DFT results

SrYAu2Ga2 intermetallic in P-3m1, No. 164 by GGA-PBEsol => bulk modulus 69 GPa
Ba3SrO8 in Immm by MACE-MPA-0+D3(BJ) (machine-learned potential) => bulk modulus 86 GPa
CsNaZn2P2 in P-3m1 by PET-OMat-S (machine-learned potential) => bulk modulus 39 GPa
Sn4Se3S5 in Cm, No. 8 by rVV10 => bulk modulus 35 GPa